r²SCAN run on 4H-SiC in P63mc, carbon antisite on the silicon site adjacent to a vanadium atom occupying a silicon lattice site, 4H polytype, charge -1, C1 symmetry, local vibrational mode: the 3rd highest of 5 found about its light atoms, mostly of atoms other than the defect's C, in a phonon gap (remark: the defect has a further local mode, which wasn't calculated) finished: squared amplitude of the mode's normalized mass-weighted eigenvector on one C atom 1.67 Å from the defect's C = 0.06, normalised kinetic energy distribution (KED) weight of the C atom contributing 3rd most to the mode out of 3 nearby = 0.05
r²SCAN run on GaAs, oxygen atom occupying an arsenic lattice site adjacent to a silicon atom occupying a gallium lattice site, charge 0, Cs symmetry, local vibrational mode: the 4th highest of 4 finished: proportion of the vibrational mode's kinetic energy localised on the silicon of the defect = 0.62, proportion of the vibrational mode's kinetic energy localised on the oxygen of the defect = 0.13, fractional contribution to the mode kinetic energy from a Ga neighbour 1.97 Å away from the O of the defect = 0.10, fractional contribution to the kinetic energy of the mode from one arsenic atom located 2.52 Å from the defect silicon = 0.04, mode kinetic energy fraction on As at 2.38 Å from the defect Si atom (higher value of 2 such neighbors) = 0.02, proportion of the vibrational mode's kinetic energy carried by an As neighbour 2.38 Å away from the Si of the defect (lesser share of 2 such neighbours) = 0.02
r²SCAN run on beta-Ga2O3 in C2/m, Al on Ga's site next to Si on Ga's site, charge +1, at a 6-fold site of Ga and a 4-fold site of Ga, Cs symmetry, local vibrational mode: the 3rd highest of 4 finished: proportion of the vibrational mode's kinetic energy localised on the silicon of the defect = 0.33, mode kinetic energy fraction on O at 1.65 Å from the defect Si atom (higher value of 2 such neighbors) = 0.22, proportion of the vibrational mode's kinetic energy carried by an O neighbour 1.65 Å away from the Si of the defect (lesser share of 2 such neighbours) = 0.19, fractional contribution to the kinetic energy of the mode from one oxygen atom located 1.66 Å from the defect silicon = 0.11
r²SCAN run on hexagonal La2O3, carbon atom occupying a lanthanum lattice site, charge +1, at a 4-fold site of O, 4-fold site of O and a 4-fold site of O, C1 symmetry, local vibrational mode: the 3rd highest of 6, mostly of atoms other than the defect's C (remark: the structure may be metastable in r2SCAN) finished: fractional contribution to the kinetic energy of the mode from one oxygen atom located 1.31 Å from the defect carbon = 0.34, mode kinetic energy fraction on O at 1.30 Å from the defect C atom (higher value of 2 such neighbors) = 0.33, proportion of the vibrational mode's kinetic energy carried by an O neighbour 1.30 Å away from the C of the defect (lesser share of 2 such neighbours) = 0.33